Calculated properties

surface decomposition of AlF2I* to AlF2* + I* on the Al termination of Al3Ta(110) by rev-vdW-DF2 -> Al–I distance in the transition state, breaking bond 3.40 angstrom, rigid-slab imaginary frequency at the first-order saddle point, given as a positive number 41 1/cm, net Bader charge of the adsorbate at the transition state -1.08 e, ΔE_ZPE‡ for the forward reaction -0.01 eV
elementary step Al(N(CH3)2)I* → I* + Al(N(CH3)2)* on the Al/Sc termination of Al3Sc(111) by rev-vdW-DF2 -> Al–I distance in the transition state, breaking bond 3.10 angstrom, rigid-slab imaginary frequency at the first-order saddle point, given as a positive number 52 1/cm, net Bader charge of the adsorbate at the transition state -0.63 e, ΔE_ZPE‡ for the forward reaction -0.03 eV
surface decomposition of AlCl2I* to AlCl2* + I* on the Al termination of Al3Ti(110) by rev-vdW-DF2 -> Al–I distance in the transition state, breaking bond 3.10 angstrom, rigid-slab imaginary frequency at the first-order saddle point, given as a positive number 25 1/cm, net Bader charge of the adsorbate at the transition state -1.24 e, ΔE_ZPE‡ for the forward reaction -0.01 eV
the reaction AlFI* → AlF* + I* on Al-terminated γ-TiAl(110) by rev-vdW-DF2 -> Al–I distance in the transition state, breaking bond 3.12 angstrom, rigid-slab imaginary frequency at the first-order saddle point, given as a positive number 32 1/cm, net Bader charge of the adsorbate at the transition state -0.82 e, ΔE_ZPE‡ for the forward reaction -0.01 eV